First-principles data

With HISS, we obtain for H interstitial near the amorphous La2O3/amorphous HfO2 interface (depth of 0.1 Å in amorphous La2O3 from interface 1, 1 O neighbor(s) in charge state +1, 1 Hf and 2 La neighbor(s) in charge state -1) (remark: one site in one model; the H stays a proton, with its electrons on the stack's own atoms; the same calculation in HSE06 missed its lab check) an effective U for charge state 0 of -2.38 eV.
With HISS, we obtain for the SiO2/4H-SiC(11-20) interface with one nearby C atom replaced by Si (in 4H-SiC, 0.5 Å from interface 1, site coordinated by 4 Si) (remark: one site in one model; includes a wider rearrangement of the stack; involves a charge that breaks a bond of the interface's own; the same calculation in HSE06 missed its lab check) an effective U for charge state +1 of -0.59 eV, an effective U for charge state 0 of 3.03 eV and an effective U for charge state -1 of -0.51 eV.
Calculations on a silicon vacancy near the interface of SiO2 with the (001) surface of relaxed Si0.25Ge0.75 (1.0 Å into the Si0.25Ge0.75 from interface 1, at a site bonded to 1 Ge + 1 O + 2 Si) with hybrid DFT (HSE06) (remark: one site in one model; a nearby site is lower; a lower state of another sort isn't counted; includes a wider rearrangement of the stack; its rebonding leaves an atom further out short of a bond; not converged with the cell's size; this method missed its lab check) yield an effective U for charge state -1 of 0.39 eV.
Calculations on an As vacancy near the interface of pseudomorphic In0.5Ga0.5P on GaAs(001) (4.9 Å into the GaAs from interface 1, at a site bonded to 4 Ga) with HISS (remark: one site in one model; the defect moves or rebonds away from this site; not converged with the cell's size; the same calculation in HSE06 missed its lab check) yield an effective U for charge state -1 of 0.29 eV and an effective U for charge state -2 of -0.44 eV.